SevenNet-0 (machine-learned potential) predicts that B20 NiSi (P2₁3) has an enthalpy of formation of -0.45 eV per atom. Experiment gives NiSi (Pnma) a formation enthalpy of -89.6 kJ/mol (298 K).